Computed values

| Formula | Symmetry | Method | Result |
|---|---|---|---|
| Cd3Zn2TeSe4 | Imm2 | r²SCAN and r²SCAN+rVV10 | refractive indices for light polarised (along a) 2.610; refractive indices for light polarised (along b) 2.647; refractive indices for light polarised (along c) 2.598 |
| monoclinic ordered AgTe0.5Se0.5S | Cc | r2SCAN meta-GGA | refractive indices for light polarised (at θ = 4° from z and φ = 180° from x) 2.984; refractive indices for light polarised (at θ = 86° from z and φ = 0° from x) 3.191; refractive indices for light polarised (along b) 3.192 |